Simulation summary

amorphous SiO2 with 4.1 OH/nm², reaction Ru(tmm)(CO)3 → Ru(tmm)(CO)2* + CO (Ru(tmm)(CO)3 = tricarbonyl(trimethylenemethane)ruthenium) at a full inhibitor layer of trimethoxy(propyl)silane (bound by Si(nPr)(OMe)3 + H* → SiC5H13O2* + CH4O; 2.8 per nm²), less one molecule per cell,, 1.45 nm² cell, gas at 10 Pa by transition-state theory on HSE06-D3(BJ)//r²SCAN+rVV10 (remark: not checked against measurements; an unconfirmed saddle; one patch of a glass that a learned potential made; the slab has a lower form; with estimated vibrations) => kB T² d ln k/dT for the reaction from the adsorbed state at 250 °C 1.93 eV, decadic logarithm of the rate coefficient in s⁻¹ for reaction out of the adsorbed state at 250 °C -6.6, log10 of the backward rate constant (s⁻¹) at 250 °C 8.5, base-10 logarithm of the reactive sticking coefficient, 250 °C -17.2
clean (110) facet of W, reaction [C2H6N]* + HfCl4 → Cl* + [C2H6N]HfCl3 at a full inhibitor layer of bis(dimethylamino)dimethylsilane (bound by SiMe2(NMe2)2 → SiC4H12N* + C2H6N*; 1.3 per nm²), 1.48 nm² cell, gas at 10 Pa by transition-state theory on rev-vdW-DF2//r²SCAN+rVV10 (remark: not checked against measurements; with estimated vibrations) => kB T² d ln k/dT for the reaction from the adsorbed state at 250 °C 0.69 eV, decadic logarithm of the rate coefficient in s⁻¹ for reaction out of the adsorbed state at 250 °C 5.2, log10 of the backward rate constant (s⁻¹) at 250 °C 6.0, base-10 logarithm of the reactive sticking coefficient, 250 °C -8.9